Simulation summary

[DFT (r2SCAN)] HfNb5 (Cmmm) (remark: metallic, and in good metals electrons carry most of the heat): Pugh ratio (K/G) = 4.30, longitudinal sound velocity = 4.64 km s⁻¹, shear wave velocity = 1.96 km s⁻¹, average sound velocity = 2.21 km s⁻¹, Debye characteristic temperature = 248 K, lower limit of lattice thermal conductivity = 0.68 W m-1 K-1